Simulation summary

- Hf8C3N3 [Cm, #8], Cm ordering, 67% unlike pairs: BLYP (remark: doubtful: it includes the strain energy of another functional's geometry) energy relative to the C2/m ordering with 33% unlike pairs -19.12 meV per atom
- Al3In2Sc3N8 [C2/m, #12], C2/m ordering, 67% unlike pairs: DFT (LDA) (remark: doubtful: it includes the strain energy of another functional's geometry) energy relative to the C2/m ordering with 33% unlike pairs 12.53 meV per atom
- ZrHfS4 [P1, #1]: DFT (LDA) (remark: doubtful: it includes the strain energy of another functional's geometry) energy relative to the C2/m ordering with 33% unlike pairs 0.148 meV per atom